Calculated properties

We ran DFT-r2SCAN on Si-site C complexed with F in the vicinity of the interface between SiO₂ and basal-plane 4H-SiC (3.2 Å into the 4H-SiC from interface 1, the Si face, (0001), of 4H-SiC against SiO2) (remark: one site in one model; includes a wider rearrangement of the stack; not checked against measurements) and found that its Eb (positive = bound) vs. F_i at 7.3 Å depth in 4H-SiC, EF = E_VBM of 4H-SiC is 2.57 eV.